Simulation summary

compound	symmetry	method	result
Na₂Ta₃S₆	No. 189	phonons alone in r²SCAN, at 300 K	electron MFP at 300 K from r²SCAN 3.9 nm
(130) Mg₂AgB₃ surface	No. 63	r²SCAN	vacuum work function 4.26 eV